First-principles data

Crystal	Space group	System	Functional	Remark	Result
AgAuZnGeTe4	#82	-	r2SCAN+D3(BJ)	doubtful: it includes the strain energy of another functional's geometry	energy of formation -0.16 eV per atom
AlBP2	#115	biaxially strained by +1% in the (001) plane	PBEsol	-	lowest optical phonon at the zone centre (negative if imaginary) 180.9 cm⁻¹; mean lattice thermal conductivity at 300 K 81.88 W/(m K); lattice thermal conductivity across the c axis at 300 K 87.72 W/(m K); lattice thermal conductivity along the c axis at 300 K 70.18 W/(m K); mean lattice thermal conductivity at 300 K with a single isotope of each element 83.02 W/(m K)